Relaxed structures from a DFT study of Mn on Si's site at the Lomer edge dislocation in Si (Fd-3m)

They can include metastable forms and reference structures, such as a clean host or a free molecule. Learned potentials proposed many of the starting structures, and made any amorphous part.

The defect in the dipole's cell (MnSi559, charge -1, net moment 4 μB), relaxed in r2SCAN:
560
Lattice="19.118 -19.3038 -1.9265 19.1181 19.3038 1.9234 0 0 15.3992" pbc="T T T"
Si 19.192 -17.246 -0.002
Si 21.211 -15.864 -0.002
Si 17.38 -15.841 -0.002
Si 15.893 -11.676 -0.001
Si 19.627 -11.735 -0.002
Si 23.468 -11.728 -0.002
Si 12.12 -11.562 -0.003
Si 25.448 -10.364 -0.002
Si 14.044 -10.295 -0.002
Si 17.783 -10.312 -0.001
Si 21.551 -10.339 -0.002
Si 8.275 -6.473 -0.001
Si 12.117 -6.473 -0.002
Si 15.833 -6.303 -0.001
Si 19.548 -6.171 -0.002
Si 23.41 -6.147 -0.002
Si 27.36 -6.028 -0.002
Si 31.282 -6.042 -0.002
Si 10.196 -5.238 -0.001
Si 6.492 -5.023 -0.001
Si 13.901 -5.022 -0.001
Si 17.586 -4.807 -0.002
Si 21.414 -4.775 -0.002
Si 25.305 -4.72 -0.002
Si 33.341 -4.739 -0.002
Si 29.333 -4.577 -0.002
Si 9.007 -1.242 -0.001
Si 11.389 -1.244 0
Si 5.411 -0.764 0
Si 14.987 -0.759 -0.001
Si 1.539 -0.707 0
Si 18.88 -0.679 -0.001
Si 26.752 -0.715 -0.002
Si 35.901 -0.665 -0.003
Si 22.834 -0.472 -0.002
Si 31.954 -0.549 -0.002
Si 18.847 -18.591 1.924
Si 17.574 -14.483 1.922
Si 21.392 -14.493 1.923
Si 19.527 -13.104 1.923
Si 23.393 -13.132 1.922
Si 15.821 -12.989 1.924
Si 10.191 -9.019 1.92
Si 14.049 -9.009 1.922
Si 17.789 -8.973 1.922
Si 21.555 -8.945 1.921
Si 25.451 -8.927 1.922
Si 29.314 -8.926 1.923
Si 12.122 -7.751 1.922
Si 8.261 -7.75 1.923
Si 15.894 -7.619 1.922
Si 23.473 -7.557 1.92
Si 19.634 -7.547 1.92
Si 27.38 -7.479 1.922
Si 10.198 -3.992 1.924
Si 6.586 -3.721 1.924
Si 13.812 -3.719 1.924
Si 17.407 -3.445 1.92
Si 21.265 -3.375 1.905
Si 25.199 -3.321 1.926
Si 33.471 -3.341 1.924
Si 8.509 -2.477 1.923
Si 11.887 -2.478 1.924
Si 4.989 -2.098 1.925
Si 15.41 -2.095 1.923
Si 19.218 -2.034 1.917
Si 35.573 -2.02 1.923
Si 23.116 -1.937 1.888
Si 27.152 -1.944 1.94
Si 31.576 -1.902 1.926
Si 7.936 1.897 1.924
Si 12.446 1.896 1.924
Si 3.934 2.024 1.925
Si 16.442 2.027 1.924
Si 20.289 2.08 1.928
Si 23.947 2.057 1.943
Si 34.509 2.101 1.921
Si 27.588 2.434 1.897
Si 30.986 2.481 1.921
Si 10.191 3.111 1.924
Si 6.041 3.345 1.924
Si 14.338 3.345 1.925
Si 18.275 3.448 1.928
Si 25.623 3.632 1.904
Si 32.91 3.724 1.924
Si 29.27 3.968 1.913
Si 8.256 7.487 1.924
Si 12.129 7.484 1.925
Si 16.035 7.572 1.925
Si 19.871 7.57 1.924
Si 23.61 7.615 1.921
Si 27.369 7.729 1.917
Si 10.194 8.928 1.924
Si 14.058 8.934 1.925
Si 17.951 8.963 1.924
Si 21.724 8.982 1.923
Si 25.453 9.004 1.922
Si 29.301 9 1.92
Si 23.683 12.993 1.923
Si 16.113 13.139 1.924
Si 19.978 13.109 1.924
Si 18.115 14.499 1.924
Si 21.93 14.488 1.924
Si 29.353 -3.149 1.953
Si 22.077 3.509 1.963
Si 19.196 -17.246 3.848
Si 21.213 -15.864 3.848
Si 17.386 -15.84 3.848
Si 15.893 -11.676 3.848
Si 19.627 -11.734 3.847
Si 23.467 -11.728 3.847
Si 12.119 -11.564 3.844
Si 25.448 -10.364 3.847
Si 14.043 -10.296 3.846
Si 17.783 -10.312 3.846
Si 21.55 -10.339 3.846
Si 8.275 -6.474 3.849
Si 12.115 -6.476 3.848
Si 15.832 -6.305 3.847
Si 19.548 -6.17 3.838
Si 23.403 -6.155 3.846
Si 27.357 -6.035 3.85
Si 10.196 -5.239 3.849
Si 6.493 -5.023 3.849
Si 13.899 -5.024 3.848
Si 17.585 -4.807 3.844
Si 21.414 -4.772 3.831
Si 25.296 -4.732 3.842
Si 33.341 -4.739 3.849
Si 9.005 -1.244 3.849
Si 11.387 -1.245 3.849
Si 5.41 -0.764 3.85
Si 14.98 -0.763 3.848
Si 1.539 -0.707 3.85
Si 18.855 -0.7 3.848
Si 35.901 -0.664 3.847
Si 26.666 -0.552 3.829
Si 31.959 -0.543 3.847
Si 7.545 0.545 3.849
Si 12.843 0.545 3.849
Si 3.603 0.669 3.85
Si 16.786 0.672 3.848
Si 20.663 0.722 3.843
Si 34.092 0.768 3.847
Si 28.113 1.241 3.843
Si 30.495 1.243 3.845
Si 10.191 4.573 3.849
Si 6.167 4.743 3.849
Si 25.595 4.984 3.818
Si 33.012 5.026 3.847
Si 29.296 5.223 3.837
Si 8.229 6.038 3.849
Si 12.153 6.036 3.85
Si 23.682 6.301 3.846
Si 27.37 6.45 3.839
Si 31.218 6.462 3.842
Si 21.724 10.32 3.847
Si 25.457 10.29 3.846
Si 17.954 10.352 3.85
Si 16.038 11.738 3.85
Si 19.881 11.742 3.849
Si 23.614 11.68 3.847
Si 22.12 15.845 3.848
Si 18.295 15.87 3.849
Si 20.311 17.252 3.848
Si 31.289 -6.053 3.859
Si 29.339 -4.6 3.862
Si 22.734 -0.658 3.854
Si 24.521 0.795 3.861
Si 14.214 4.743 3.85
Si 18.103 4.817 3.853
Si 21.895 4.851 3.872
Si 16.104 6.172 3.852
Si 19.955 6.222 3.863
Si 14.06 10.368 3.85
Si 12.137 11.817 3.851
Si 18.847 -18.59 5.774
Si 17.577 -14.482 5.773
Si 21.392 -14.492 5.773
Si 19.529 -13.102 5.773
Si 23.393 -13.132 5.772
Si 15.824 -12.988 5.774
Si 10.189 -9.023 5.774
Si 14.047 -9.012 5.773
Si 17.788 -8.972 5.769
Si 21.552 -8.948 5.771
Si 25.448 -8.93 5.773
Si 29.313 -8.927 5.774
Si 12.121 -7.753 5.773
Si 8.263 -7.749 5.774
Si 15.892 -7.621 5.772
Si 23.47 -7.561 5.77
Si 19.633 -7.546 5.765
Si 27.377 -7.482 5.773
Si 10.194 -3.993 5.774
Si 6.584 -3.722 5.774
Si 13.806 -3.723 5.774
Si 17.393 -3.455 5.772
Si 21.22 -3.429 5.773
Si 25.166 -3.34 5.771
Si 33.462 -3.339 5.773
Si 29.314 -3.116 5.771
Si 8.506 -2.477 5.774
Si 11.883 -2.479 5.774
Si 4.987 -2.098 5.775
Si 15.402 -2.098 5.773
Si 19.201 -2.047 5.772
Si 23.059 -2.015 5.773
Si 35.568 -2.018 5.772
Si 27.058 -1.889 5.765
Si 31.566 -1.894 5.772
Si 7.938 1.897 5.774
Si 12.449 1.895 5.774
Si 3.936 2.024 5.774
Si 16.451 2.024 5.774
Si 20.31 2.058 5.772
Si 24.103 2.096 5.788
Si 34.517 2.102 5.772
Si 27.615 2.474 5.769
Si 30.996 2.477 5.77
Si 10.193 3.111 5.774
Si 6.042 3.345 5.774
Si 14.343 3.343 5.774
Si 18.292 3.441 5.773
Si 22.116 3.468 5.776
Si 25.694 3.722 5.771
Si 32.918 3.724 5.772
Si 29.304 3.989 5.77
Si 8.255 7.486 5.774
Si 12.129 7.484 5.775
Si 16.035 7.573 5.776
Si 19.867 7.581 5.783
Si 23.616 7.619 5.769
Si 27.372 7.734 5.764
Si 10.194 8.928 5.774
Si 14.057 8.935 5.776
Si 17.947 8.969 5.78
Si 21.726 8.984 5.772
Si 25.456 9.008 5.773
Si 29.304 9.003 5.768
Si 23.683 12.994 5.772
Si 16.112 13.141 5.774
Si 19.979 13.11 5.774
Si 18.115 14.499 5.774
Si 21.931 14.488 5.773
Si 19.196 -17.246 7.698
Si 21.213 -15.864 7.698
Si 17.386 -15.839 7.698
Si 15.896 -11.672 7.699
Si 19.626 -11.734 7.698
Si 23.466 -11.729 7.698
Si 12.12 -11.563 7.703
Si 25.447 -10.365 7.698
Si 14.044 -10.295 7.701
Si 17.786 -10.306 7.698
Si 21.549 -10.339 7.698
Si 8.274 -6.474 7.7
Si 12.113 -6.476 7.699
Si 15.827 -6.308 7.698
Si 19.533 -6.189 7.698
Si 23.398 -6.161 7.698
Si 27.352 -6.034 7.697
Si 31.276 -6.037 7.698
Si 10.194 -5.239 7.699
Si 6.492 -5.023 7.699
Si 13.896 -5.025 7.699
Si 17.579 -4.812 7.698
Si 21.396 -4.801 7.698
Si 25.291 -4.735 7.698
Si 33.336 -4.737 7.698
Si 29.315 -4.572 7.698
Si 9.004 -1.244 7.699
Si 11.386 -1.245 7.699
Si 5.41 -0.764 7.7
Si 14.979 -0.764 7.698
Si 1.539 -0.707 7.7
Si 18.853 -0.705 7.698
Si 22.729 -0.662 7.698
Si 35.901 -0.664 7.697
Si 26.667 -0.548 7.698
Si 31.957 -0.542 7.697
Si 7.545 0.545 7.699
Si 12.843 0.545 7.699
Si 3.603 0.669 7.7
Si 16.787 0.67 7.698
Si 20.662 0.716 7.698
Si 24.535 0.771 7.699
Si 34.093 0.768 7.697
Si 28.117 1.246 7.697
Si 30.499 1.247 7.698
Si 10.192 4.573 7.699
Si 6.167 4.743 7.699
Si 14.218 4.741 7.699
Si 18.112 4.81 7.698
Si 21.924 4.821 7.699
Si 25.607 5.023 7.698
Si 33.014 5.026 7.698
Si 29.308 5.234 7.698
Si 8.23 6.037 7.699
Si 12.155 6.035 7.699
Si 16.11 6.168 7.698
Si 19.972 6.203 7.699
Si 23.68 6.311 7.698
Si 27.388 6.471 7.698
Si 31.227 6.471 7.697
Si 21.728 10.319 7.698
Si 25.459 10.292 7.698
Si 14.061 10.365 7.703
Si 17.949 10.361 7.7
Si 16.034 11.742 7.7
Si 19.882 11.742 7.699
Si 23.616 11.681 7.698
Si 12.139 11.811 7.706
Si 22.118 15.845 7.698
Si 18.291 15.87 7.699
Si 20.309 17.252 7.698
Si 18.847 -18.591 9.623
Si 17.574 -14.483 9.624
Si 21.391 -14.492 9.623
Si 19.527 -13.103 9.623
Si 23.393 -13.132 9.623
Si 15.823 -12.987 9.623
Si 10.191 -9.019 9.628
Si 14.05 -9.009 9.625
Si 17.789 -8.972 9.628
Si 21.552 -8.948 9.624
Si 25.449 -8.93 9.622
Si 29.313 -8.928 9.621
Si 12.122 -7.751 9.626
Si 8.261 -7.75 9.625
Si 15.894 -7.618 9.626
Si 23.47 -7.561 9.625
Si 19.634 -7.546 9.631
Si 27.378 -7.482 9.622
Si 10.195 -3.993 9.624
Si 6.584 -3.721 9.624
Si 13.806 -3.722 9.623
Si 17.393 -3.455 9.624
Si 21.22 -3.429 9.623
Si 25.166 -3.34 9.624
Si 33.462 -3.339 9.623
Si 29.314 -3.116 9.624
Si 8.506 -2.477 9.624
Si 11.884 -2.479 9.624
Si 4.987 -2.098 9.625
Si 15.403 -2.097 9.623
Si 19.201 -2.047 9.625
Si 23.059 -2.014 9.622
Si 35.569 -2.018 9.622
Si 27.058 -1.89 9.63
Si 31.566 -1.894 9.623
Si 7.938 1.897 9.624
Si 12.449 1.895 9.624
Si 3.936 2.024 9.624
Si 16.452 2.024 9.623
Si 20.31 2.058 9.624
Si 24.103 2.096 9.61
Si 34.517 2.102 9.622
Si 27.615 2.474 9.625
Si 30.996 2.477 9.625
Si 10.193 3.111 9.624
Si 6.042 3.345 9.624
Si 14.343 3.343 9.624
Si 18.292 3.441 9.624
Si 22.116 3.468 9.622
Si 25.694 3.723 9.625
Si 32.918 3.724 9.623
Si 29.304 3.989 9.625
Si 8.255 7.485 9.624
Si 12.13 7.482 9.624
Si 16.037 7.569 9.622
Si 19.868 7.58 9.615
Si 23.616 7.619 9.626
Si 27.373 7.733 9.632
Si 10.193 8.925 9.624
Si 14.061 8.928 9.623
Si 17.948 8.968 9.619
Si 21.726 8.983 9.624
Si 25.457 9.009 9.623
Si 29.304 9.003 9.627
Si 23.682 12.994 9.623
Si 16.109 13.142 9.625
Si 19.977 13.11 9.623
Si 18.113 14.499 9.624
Si 21.929 14.488 9.623
Si 19.192 -17.246 11.548
Si 21.211 -15.864 11.548
Si 17.38 -15.841 11.548
Si 15.893 -11.676 11.55
Si 19.627 -11.735 11.549
Si 23.467 -11.728 11.548
Si 25.448 -10.364 11.548
Si 14.044 -10.295 11.549
Si 21.55 -10.339 11.549
Si 8.275 -6.473 11.55
Si 12.117 -6.473 11.55
Si 23.403 -6.155 11.549
Si 31.289 -6.053 11.536
Si 27.357 -6.036 11.545
Si 10.195 -5.238 11.549
Si 6.493 -5.023 11.549
Si 13.9 -5.022 11.55
Si 33.341 -4.741 11.545
Si 29.339 -4.601 11.533
Si 9.005 -1.243 11.549
Si 11.387 -1.244 11.549
Si 5.41 -0.764 11.549
Si 14.98 -0.763 11.548
Si 1.539 -0.707 11.549
Si 18.855 -0.7 11.549
Si 22.734 -0.658 11.542
Si 35.901 -0.664 11.547
Si 31.959 -0.543 11.548
Si 7.545 0.545 11.549
Si 12.843 0.546 11.549
Si 3.603 0.67 11.549
Si 16.786 0.672 11.549
Si 24.522 0.795 11.536
Si 34.092 0.768 11.546
Si 10.191 4.573 11.549
Si 6.166 4.743 11.549
Si 14.214 4.742 11.548
Si 18.104 4.816 11.545
Si 21.896 4.851 11.526
Si 33.013 5.027 11.547
Si 8.229 6.037 11.549
Si 12.153 6.035 11.549
Si 16.105 6.17 11.547
Si 19.955 6.221 11.535
Si 23.682 6.302 11.549
Si 21.725 10.32 11.549
Si 25.457 10.29 11.55
Si 14.062 10.364 11.544
Si 17.954 10.352 11.548
Si 16.038 11.737 11.548
Si 19.881 11.742 11.548
Si 23.614 11.68 11.548
Si 12.14 11.81 11.542
Si 22.118 15.845 11.548
Si 18.292 15.87 11.549
Si 20.309 17.252 11.548
Si 12.12 -11.561 11.55
Si 17.783 -10.312 11.551
Si 15.833 -6.303 11.551
Si 19.548 -6.17 11.558
Si 17.585 -4.806 11.552
Si 21.415 -4.772 11.565
Si 25.296 -4.732 11.552
Si 26.667 -0.553 11.566
Si 20.663 0.722 11.552
Si 28.113 1.241 11.551
Si 30.495 1.244 11.55
Si 25.595 4.984 11.578
Si 29.297 5.223 11.558
Si 27.37 6.45 11.557
Si 31.218 6.463 11.552
Si 29.353 -3.149 13.442
Si 22.078 3.507 13.435
Si 18.846 -18.592 13.473
Si 17.573 -14.483 13.473
Si 21.391 -14.493 13.473
Si 19.527 -13.104 13.473
Si 23.393 -13.132 13.472
Si 15.82 -12.991 13.474
Si 10.191 -9.018 13.474
Si 14.05 -9.009 13.474
Si 17.789 -8.972 13.475
Si 21.555 -8.945 13.474
Si 25.451 -8.927 13.473
Si 29.314 -8.926 13.472
Si 12.122 -7.75 13.474
Si 8.261 -7.75 13.474
Si 15.894 -7.619 13.474
Si 23.474 -7.557 13.475
Si 19.634 -7.547 13.476
Si 27.38 -7.479 13.473
Si 10.198 -3.992 13.474
Si 6.586 -3.721 13.474
Si 13.812 -3.718 13.474
Si 17.407 -3.445 13.476
Si 21.265 -3.375 13.491
Si 25.199 -3.321 13.468
Si 33.471 -3.342 13.471
Si 8.509 -2.477 13.474
Si 11.887 -2.477 13.474
Si 4.988 -2.098 13.474
Si 15.411 -2.094 13.474
Si 19.218 -2.033 13.48
Si 35.573 -2.02 13.471
Si 23.116 -1.937 13.507
Si 27.152 -1.945 13.455
Si 31.577 -1.903 13.468
Si 7.936 1.897 13.474
Si 12.446 1.896 13.474
Si 3.934 2.024 13.474
Si 16.443 2.027 13.473
Si 20.289 2.08 13.468
Si 23.949 2.055 13.456
Si 34.509 2.101 13.473
Si 27.589 2.434 13.497
Si 30.987 2.482 13.474
Si 10.191 3.111 13.474
Si 6.04 3.345 13.474
Si 14.338 3.344 13.474
Si 18.276 3.448 13.47
Si 25.623 3.632 13.491
Si 32.911 3.725 13.47
Si 29.271 3.968 13.481
Si 8.255 7.486 13.474
Si 12.129 7.484 13.473
Si 16.035 7.572 13.473
Si 19.871 7.57 13.473
Si 23.61 7.615 13.475
Si 27.369 7.729 13.479
Si 10.194 8.928 13.473
Si 14.057 8.934 13.473
Si 17.951 8.963 13.473
Si 21.724 8.982 13.473
Si 25.453 9.004 13.473
Si 29.301 9 13.475
Si 23.683 12.994 13.473
Si 16.113 13.138 13.473
Si 19.978 13.109 13.473
Si 18.115 14.498 13.473
Si 21.93 14.488 13.473
Si 7.546 0.545 15.399
Si 12.846 0.546 15.399
Si 3.603 0.669 15.399
Si 16.795 0.678 15.399
Si 20.686 0.757 15.398
Si 34.088 0.763 15.396
Mn 24.814 0.867 15.401
Si 28.112 1.153 15.397
Si 30.502 1.246 15.397
Si 10.191 4.573 15.399
Si 6.166 4.743 15.399
Si 14.214 4.743 15.399
Si 18.103 4.815 15.398
Si 21.91 4.82 15.398
Si 25.583 4.973 15.398
Si 33.01 5.024 15.397
Si 29.297 5.227 15.397
Si 8.229 6.038 15.399
Si 12.153 6.037 15.399
Si 16.105 6.171 15.399
Si 19.968 6.204 15.398
Si 23.675 6.297 15.397
Si 27.362 6.44 15.398
Si 31.219 6.464 15.397
Si 21.724 10.319 15.398
Si 25.456 10.29 15.398
Si 14.06 10.368 15.398
Si 17.953 10.352 15.398
Si 16.038 11.737 15.398
Si 19.88 11.741 15.398
Si 23.614 11.68 15.397
Si 12.137 11.816 15.398
Si 22.12 15.845 15.398
Si 18.295 15.87 15.398
Si 20.311 17.252 15.398
